Simulation summary

compound & symmetry & system & theory & remark & result \\
\hline
the gas-phase dissociation SiF⁻ → Si + F⁻ & - & - & ωB97M-V//ωB97X-D3(BJ) & not checked against measurements & energy of dissociation at 0 K 3.54 eV \\
β-Si3N4 & - & Se-on-N substitution (Se_{N}), charge -3, on the N site with 3 Si at 1.73 to 1.74 Å, atom: N with 3 Si at 1.69 to 2.00 Å, 2.9 Å from the defect & PBEsol ΔSCF on r²SCAN geometries & such values missed their lab check & N 1s binding energy shift with respect to the corresponding site in the pristine bulk -2.46 eV; N 1s XPS chemical shift vs. the mean of all nitrogen sites in the defect-free crystal -2.37 eV \\
(101) surface of α-cristobalite SiO2 with a single-silanol density of 4.9 nm⁻² & - & adsorbed product of the step O-H* + SiMe3Cl → O-SiMe3* + HCl, coverage 0.61 per nm² & r²SCAN on r²SCAN+rVV10 geometries & the product may have lower forms & adsorption-induced vacuum level shift ΔE_vac (relative to the surface without adsorbate) -0.27 eV \\
CoSi2 & Fm-3m & isolated 0.61 nm thick (111) slab, 6 atomic layers, both faces Si-terminated and cut 0.77 Å above the next Co layer, with 8.2 H atoms/nm² adsorbed in an ordered layer on the top face, 300 K, current along [1-21] & DFT (r2SCAN) & not checked against measurements & ballistic conductance normalised to width 4.10 G₀/nm; Sharvin conductance per unit area 0.518 ×10¹⁵ S/m²; ratio of ballistic conductance per cross-sectional area to that of the bulk 0.638; conductivity normalised by its bulk value at the same constant τ 0.676; ballistic conductance relative to the clean film along the same crystal direction 0.500 \\
Pca2₁ ZrO2 with 6.25% Ce on the cation sites & - & stress-free, one quasi-random Zr30Ce2O64 cell, uniform polarization reversal with the polar and spacer layers swapping roles & r²SCAN+rVV10 & - & transition-state cell volume normalized per cation site 34.41 Å³; calculated band-gap energy (at the transition state) 2.6 eV \\
unsupported 5-cation-layer HfO2 (101) slab cleaved from the tetragonal P42/nmc phase & - & indexed on a 3.6 × 3.6 × 5.2 Å cell, with 5 H2O taken up on each face per 45 Å² cell & r²SCAN+rVV10 & not checked against measurements; it may have no barrier to the lower form; only metastable & mean d(M–OH) for surface OH bonded to 2 cations 2.14 Å; mean net Bader charge of OH bridging 2 cations at the surface -0.69 e; ⟨q_Bader⟩ of surface H2O not bound to cations 0.00 e; ⟨d_M–H2O⟩ for 1-coordinate surface H2O 2.26 Å; mean net Bader charge of H2O attached to 1 cation at the surface 0.01 e \\
wz-AlN:Be,Hf with 4.17% Be and 4.17% Hf as percentages of all cation sites & - & stress-free, one quasi-random Al44Be2Hf2N48 cell & DFT (PBEsol) & not checked against measurements & lattice parameter a 3.124 Å; lattice parameter c 4.975 Å \\
Mg_Ti substitutional defect in amorphous Ti42Si8N50 & - & mean over sites & RPBE on r²SCAN geometries & not checked against measurements; a learned potential made the glass; some hops don't start from their lowest state; sites were chosen for an easy hop of the host's atom & vacancy-mediated migration barrier into an adjacent Ti vacancy 0.46 eV \\
fcc Cu(100) with one adsorbed Cu atom per cell & - & 102 Å² surface cell & DFT (r2SCAN) & - & average Cu-Cu bond length between deposited atoms and substrate atoms 2.38 Å \\
gaseous AlOF⁻ & - & doublet, anion of: fluorooxoaluminium & ωB97X-D3(BJ) & - & net atomic charge of aluminum in the Hirshfeld scheme 0.12 e; net atomic charge of oxygen in the Hirshfeld scheme -0.73 e; net atomic charge of fluorine in the Hirshfeld scheme -0.39 e; Hirshfeld ρ_s(Al) 0.79; Hirshfeld ρ_s(O) 0.15; Hirshfeld ρ_s(F) 0.06 \\
F-terminated 4H-SiC(0001) (one F per surface Si atom) & - & etch step (*C)3SiF + HF(g) → (*C)2SiF2 + *CH (HF breaking the Si-C back bond), 0.98 nm² cell & r²SCAN+rVV10 & on the hexagonally stacked one of this polytype's two terraces; charges from the smooth valence density & Bader charge of the reacting C atom at the transition state -2.62 e; Bader charge of the reacting Si atom at the transition state 2.92 e; Bader charge of the reacting F atom at the transition state -0.77 e; Bader charge of the reacting H atom at the transition state 0.57 e \\
α-PbO2-type TiO2 with 1 Ge substituted for Ti per 16 formula units & - & stress-free & r²SCAN+rVV10 & this method missed its lab check; these methods wrongly put other TiO2 phases below rutile; the α-PbO2-type cell's phonons weren't tested & relative phase energy E − E(rutile) -22.5 meV per formula unit \\
a-In–Ga–Zn–O with cation ratio In:Ga:Zn = 2:1:1 & - & hydroxyl's O at an O vacancy holding two H (charge +2) & DFT (r2SCAN) & such values missed their lab check; a learned potential made the glass; some sites include a lasting rearrangement of the glass & mean absolute ¹⁷O NQCC (C_Q) of 7 oxygen sites 5.80 MHz; unsigned ¹⁷O QCC (C_Q), min. over 7 sites 4.65 MHz; maximum absolute nuclear quadrupole coupling constant C_Q of oxygen-17 among 7 sites 6.68 MHz; ¹⁷O C_Q magnitude std. dev. (1σ, 7 sites) 0.79 MHz \\
the reaction Al(CH3)F2* → AlF2* + CH3* on Al-terminated Al3Ti(110) & - & - & optB88-vdW//rev-vdW-DF2 & this method puts whole depositions too far uphill & ΔE_r (each adsorbed species calculated separately) 0.60 eV \\
gas-phase reaction SiH3OCH(CH2N(CH3)2)(CH3) → SiHOCH(CH2N(CH3)2)(CH3) + H2 & - & - & transition-state theory on ωB97M-V//PBE0-D3(BJ) with Lindemann falloff & this method missed its lab check on main-group rates & common logarithm of the gas-phase rate coefficient in s⁻¹ at 300 °C, N2 pressure 100 Pa -10.5 \\
SiClI3* → SiI3* + Cl* on Si-terminated TiSi(210) (b < c < a) & - & - & r²SCAN+rVV10//rev-vdW-DF2 & the same calculation in rev-vdW-DF2 missed its lab check; an adsorbate has partly split; an earlier saddle may be higher; it probably has a faster way to split; no saddle was found on the path & barrier along the proposed path, relative to the adsorbed reactant 0.19 eV \\